Computed values

crystal; space group; case; method; remark; conduction band minimum below the vacuum level [eV]; lab value
monoclinic wolframite-type copper tungstate; P2/c, no. 13; (001) surface, 5.0 Å film; DFT (PBEsol); not the ground state; 6.9; -
CdMn2Br6; -; neutral Br vacancy in a sheet, 36-atom cell; DFT (PBEsol); -; 4.1; -
AlB2N3; -; O substituting for N in a sheet, 8.33% O; DFT (r2SCAN); -; 2.0; -
potassium hexafluoroantimonate; Fm-3m, no. 225; (001) surface, 13.6 Å film; DFT (r2SCAN); -; 4.0; -
indium aluminum sulfide InAlS3; -; selenium atom occupying a sulfur lattice site (site 1 of 3) in a sheet, 1 in 24; DFT (PBEsol); -; 4.6; -
Sc4S5Se; C2/m, no. 12; (010) surface, 7.4 Å film; hybrid DFT (HSE06); -; 4.2; -
R-niobium pentoxide; -; (010) surface, 5.7 Å film; r2SCAN+D3(BJ); -; 3.6; Nb2O5 (phase not stated): electron affinity = 4.25 eV (from conduction band minimum versus vacuum)
KLi2As; Pmmn; (010) surface, 9.9 Å film; DFT (LDA); -; 2.3; -
GaB2P2Sb; P3m1, no. 156; (11-20) surface, 7.2 Å film; DFT (LDA); -; 4.8; -
ZnCd4SeTe4; R3m, no. 160; (11-20) surface, 6.7 Å film; hybrid DFT (HSE06); -; 3.6; -
RhGaSe3; -; neutral Rh vacancy in a sheet, 20-atom cell; HISS; doubtful; 6.0; -
rubidium magnesium silver telluride RbMgAgTe2; I-4m2, no. 119; (100) surface, 13.4 Å film; DFT (PBEsol); -; 2.9; -
W2SeTe3; -; two-dimensional (2D) nanosheet; DFT (r2SCAN); doubtful; 3.9; -
Ag3TeSe4; Pmn21; (110) surface, 11.0 Å film; DFT (PBEsol); -; 5.0; -
ErSeO3Cl; Pnma; (010) surface, 3.5 Å film; HSEsol; -; 3.2; -
KTaN2; I-42d; (110) surface, 6.1 Å film; SCAN+rVV10; -; 2.6; -
Ga2InBAs4; Cm, no. 8; (010) surface, 7.8 Å film; DFT (LDA); -; 4.3; -
ScPS4; -; Pb substituting for Sc in a sheet, 1 in 6; optPBE-vdW; -; 6.4; -
Ca2GeS4; Fddd, no. 70; (001) surface, 7.5 Å film; hybrid DFT (HSE06); -; 3.4; -
baddeleyite titanium dioxide; -; (010) surface, 7.3 Å film; SCAN; -; 3.7; TiO2 (phase not stated): electron affinity = 3.9 eV
Zn3MgS3Se; P3m1, no. 156; (11-20) surface, 3.9 Å film; hybrid DFT (HSE06); -; 2.8; -
WMo4S4Se6; Cm; sheet, 2 layers; HSE06+D3(BJ); doubtful; 4.2; -
Sr2ZrSnO6; P21/c; (010) surface, 11.5 Å film; hybrid DFT (HSE06); -; 2.6; -
cesium barium iridium hydride CsBaIrH6; F-43m, no. 216; (110) surface, 8.8 Å film; rSCAN; -; 1.5; -
4H-germanium; -; (10-11) surface, 10.9 Å film, hydrogen-capped; vdW-DF2; -; 4.3; -
ZrW2O8; P-3m1; sheet, 2 layers; HSE12s+SOC; -; 5.4; -
monoclinic germanium dioxide; P21/c, no. 14; (001) surface, 9.6 Å film; DFT (r2SCAN); -; 5.2; -
Bi5SbS2Te7; Cm, no. 8; two-dimensional (2D) nanosheet, 2 layers; DFT (LDA); -; 4.8; -
zirconium tantalum nitride ZrTaN3; Pnma, no. 62; (100) surface, 5.7 Å film; DFT (r2SCAN); -; 4.1; -
barium gold phosphide Ba2AuP; -; (110)-oriented slab, about 8 Å thick (on the ordered crystal's own axes); hybrid DFT (HSE06); -; 2.4; -
Cs2MnCl6; Fm-3m; (110) surface, 7.2 Å film; hybrid DFT (HSE06); -; 5.3; -
Hf2CuIn; I4/mmm; (100) surface, 4.4 Å film; DFT (PBEsol); -; 4.1; -